First-principles data

HSE06 hybrid DFT run on InGaZnO₄ (P2/m), zinc on the indium site (Zn_In), with its cations ordered, in its lowest form at each charge (remark: not checked against measurements) finished: ΔV_rel (q = +1, E_F = E_V) = -1.7 Å3, relaxation volume for q = +1, E_F at the CBM = 2.0 Å3
harmonic transition-state theory on r²SCAN+rVV10//rev-vdW-DF2 run on CNH₂(ads) → NH₂(ads) + C(ads) on Al-terminated Al₃Ti(110) (remark: the same calculation in rev-vdW-DF2 missed its lab check on barriers; a lower minimum than the products' lies just after the saddle) finished: log₁₀(k_−1/s⁻¹), reverse step, per site with θ = 1 for each reacting adsorbate, T = 300 °C = -1.3
DFT (PBEsol) run on wurtzite AlN doped with 41.7% Y on the cation sites, stress-free, one quasi-random Al28Y20N48 cell, single domain (remark: not checked against measurements) finished: piezoelectric stress constant e33 = 2.42 C/m², piezoelectric stress constant e31 = -0.79 C/m², piezoelectric stress constant e15 = -0.40 C/m², effective piezoelectric stress coefficient e31,f of a clamped film = -2.41 C/m²
HSE06 on r²SCAN geometries run on a-GaZnO (Ga:Zn = 1:1), Ga atom (neighbours O at 1.84, 1.85 and 1.87 Å; nearest metal Zn at 2.58 Å; 1.48 Å from the defect) with the most spin in its sphere at an O vacancy (charge +1; the missing O was bonded to 2 Ga and 1 Zn; nearest metals Ga at 1.5 Å, Ga at 2.0 Å, Zn at 2.1 Å, Ga at 3.3 Å and Ga at 3.4 Å) (remark: a learned potential made the glass; this form is never the stable one in HSE06) finished: atomic s spin population ρ_s in the PAW sphere = 0.078 electrons, on-site p spin magnetisation within the PAW radius = 0.118 electrons, d contribution to the atomic spin moment inside the PAW sphere = 0.017 electrons
HISS run on an O vacancy near the interface of Hf0.5Zr0.5O2/SiO2 on Si(001), 0.8 Å into the amorphous SiO2 from interface 3, the second interface of SiO2 with Hf0.5Zr0.5O2, at a site bonded to 1 Hf + 1 Si + 1 Zr, Fermi level at the VBM of Si, against O2 molecules (remark: one site in one model; not checked against measurements) finished: formation energy (q = +1) = 6.07 eV
DFT (PBEsol) run on Mo (Im3̄m), boron interstitial at an edge dislocation with Burgers vector b = 1/2⟨111⟩, Burgers vector 1/2⟨111⟩, line along ⟨112⟩, glide plane (110), one defect per 7.7 Å of line finished: distance between B and its closest neighboring atom in the bulk = 1.99 Å, Löwdin atomic charge on B (bulk) = -0.86 e
harmonic transition-state theory on optB88-vdW//rev-vdW-DF2 run on CCHCHCH(C)O* → CCHCHCHO* + C* on Ru(101̄1) (remark: the same calculation in rev-vdW-DF2 missed its lab check on barriers) finished: log10 of the forward rate coefficient in s⁻¹ at 200 °C = 7.2, log10 of the forward rate coefficient in s⁻¹ at 300 °C = 8.2, log10 of the forward rate coefficient in s⁻¹ at 400 °C = 9.0, log₁₀(k_−1/s⁻¹), reverse step, per site with θ = 1 for each reacting adsorbate, T = 300 °C = -1.7
DD-PBE0 on HSE06 geometries run on alpha-quartz SiO₂, oxygen monovacancy (V_O), charge -1, spin 1/2, about C1 symmetry, nucleus: O with 2 Si at 1.61 to 1.63 Å, 4.23 Å from the atom with the most spin (remark: a lower, rearranged state exists) finished: isotropic part of the ¹⁷O hyperfine tensor = -4.42 MHz, ¹⁷O anisotropic HFCC A_aniso (A∥ = A_iso + 2A_aniso) = -0.77 MHz, ¹⁷O quadrupole coupling constant = -5.32 MHz, net spin within the atom's Voronoi cell = 0.005 electrons
vdW-DF2 run on MeSH adsorbed on bare θ-TaN(0001), ending in Ta, coverage 1.12 per nm², intact (remark: the same calculation in r2SCAN+rVV10 missed its lab check; the surface is metastable, as it has a lower form; at best metastable, as a reacted form is lower in r2SCAN+rVV10) finished: electronic adsorption energy ΔE_ads, exothermic negative = -1.36 eV
CCSD(T)//ωB97X-D3(BJ) run on gas-phase dissociative electron attachment e⁻ + tBuCOOH → tBu⁻ + HOCO, parent molecule: pivalic acid (remark: not checked against measurements) finished: 0 K thermochemical threshold energy = 3.92 eV
r²SCAN with HSE06 band edges run on beta-Si₃N₄, silicon-site titanium (Ti_Si) (remark: this method missed its lab check on levels) finished: zero-phonon line for hole capture in charge state -1 = 3.90 eV, relaxation energy for hole capture in charge state -1 = 0.76 eV, ⟨ħω⟩ (h⁺ capture, initial q = -1) = 103 meV, lower limit of the Huang-Rhys parameter for hole capture at q = -1 = 7.4, classical barrier ΔE_b for non-radiative hole capture in the -1 charge state = 3.28 eV, luminescence band width at 300 K for capture of a hole by the defect with charge -1 = 0.67 eV
r²SCAN+rVV10 run on β-phase ZrF₄(100) with a single added ZrF₄ unit, reaction Zr* + 4 F* + 2 NH3(g) → ZrF4(NH3)2(g) at the added Zr atom (originally bonded to 6 F), 1.54 nm² cell (remark: not checked against measurements) finished: total reaction energy per atom removed = 0.12 eV
HSE06 on r²SCAN geometries run on InP (F4̄3m), Mg substituting for In at the (110) antiphase boundary, after sliding sideways from the ideal structure, charge -1 (remark: not checked against measurements; the reference site may not be converged) finished: segregation energy at the site closest to the fault plane (negative = bound) = 0.481 eV, segregation energy at the lowest-energy site near the fault (negative = bound) = -0.067 eV
r²SCAN+rVV10 run on Gd-doped monoclinic Hf₀.₅Zr₀.₅O₂ (P21/c) with Gd on 6.25% of cation sites and charge-compensating vacancies on 1.56% of O sites, clamped to the polar phase's (001) plane at -2% biaxial strain, in its own lowest orientation, one quasi-random Hf15Zr15Gd2O63 cell (remark: not checked against measurements) finished: pseudocubic short-axis length = 4.957 Å, intermediate axis length of the pseudocubic unit cell = 5.163 Å, long-axis lattice parameter of the pseudocubic cell = 5.391 Å
r²SCAN+rVV10 run on organosilicate glass (SiCOH) with one methyl group to each Si (modelled as Si22C22O33H66), reaction Si-CH3 + HF → Si-F + CH4 of one molecule with one Si-CH3 bond, at one 1.84 Å bond picked as typical, with the attacked Si bonded to 3 O and 1 C, and the leaving C to 3 H and 1 Si at angles of 110°, 111° and 113° to the bond, with the molecule beside it, before it reacts (remark: the glass is a bond-switching model) finished: net atomic charge on the attacked Si (Bader) = 3.15 e, net Bader charge on the departing C = -0.74 e, net atomic charge of the molecule's F from Bader analysis = -0.79 e, atoms-in-molecules (AIM) net charge of the transferred hydrogen = 0.74 e
B2GP-PLYP-D3(BJ)//ωB97X-D3(BJ) run on gas-phase dissociation ZnCl(OPh) → ZnCl + OPh (remark: not checked against measurements; spin-contaminated) finished: BDE(0 K) = 3.09 eV